gas-phase ligand exchange Nb((CH3)3CN)(N(CH3)2)3 + SiH(CH3)3 → NbH((CH3)3CN)(N(CH3)2)2 + Si(CH3)3(N(CH3)2) by r2SCAN-D4 on a saddle from the learned potential OrbMol-v2 (remark: not checked against measurements; DFT didn't confirm this saddle) → Eel(TS) − ΣE_el(isolated reactants) for the singlet path 36.9 kJ/mol